HSE06 predicts that a Sc substitutional on Hf complexed with a F substitutional on O in monoclinic hafnium(IV) oxide (charge -1, spin 1/2, on the O site with 3 Hf at a mean 2.08 Å, about C1 symmetry, nucleus: Hf with 7 O at 2.04 to 2.24 Å, 3.54 Å from the atom with the most spin) (remark: hardly checked against measurements for such a metal; the orbital term is left out, and may be large; the isotropic part lacks core polarization) has a ¹⁷⁷Hf A-tensor eigenvalue of smallest magnitude of 11.1 MHz, a ¹⁷⁷Hf principal hyperfine coupling constant (middle by magnitude) of 12.0 MHz and a ¹⁷⁷Hf principal hyperfine coupling constant (largest in magnitude) of 12.3 MHz.